NiB (Cmcm) by DFT (PBEsol) -> first-shell B bond distance (max.) 1.787 Å
CrB-type NbB (Cmcm) by DFT (PBEsol) -> first-shell B bond distance (max.) 1.877 Å